Calculated properties

| compound | space group | system | functional | result |
|---|---|---|---|---|
| BaLa$_2$O$_5$Zn | I4/mcm, no. 140 | - | DFT (r2SCAN) | bulk modulus B$_0$ 118 GPa |
| GaLiPtTi | F$\bar{4}$3m, no. 216 | start: r²SCAN | G0W0@r2SCAN | lowest direct r2SCAN+G0W0 bandgap 1.84 eV; smallest vertical gap minus band gap by single-shot GW on r2SCAN orbitals 0.44 eV |